DFT results

HSE06 run on monoclinic ordered Ba0.5Sr0.5SnSe2 (space group #10), P_Se (next to 1 Ba, 3 Sn and 2 Sr), on 1 of 16 sublattice sites finished: calculated widest gap near the Fermi level = 1.253 eV, calculated gap between filled and empty levels = 0.000 eV
HSE06 run on monoclinic KNaCdSnS4 (space group #5) finished: calculated band gap = 3.05 eV